Task: estimate the HSE06 result for PbSi5 in Fmm2 ([100] axis strained uniaxially by -3%).
Answer: near-Fermi-level density of states (DOS, window half-width ≈ 0.4 eV) 0.096 states/eV per atom